Computed values

Crystal; Space group; Method; Result
NbMoSi4; Cmmm, No. 65; DFT (PBEsol); "density of states within about 0.2 eV of the Fermi level 0.285 states/eV per atom; shear modulus (Hill average) 159.7 GPa; Young's modulus (Hill average) 378.3 GPa"
IrPtSi2; Pmn2_1, No. 31; SCAN; density of states within about 0.2 eV of the Fermi level 0.127 states/eV per atom